Calculated properties

Task: estimate the rev-vdW-DF2 result for Ni(cyclo[CCHCHCHCH])(NO) adsorbed on Al-terminated Ni2Al3(10-11) (remark: some starts fell apart, so it may be short-lived).
Answer: Ni–N bond length in the adsorbate 1.93 Å and N–O bond length in the adsorbate 1.54 Å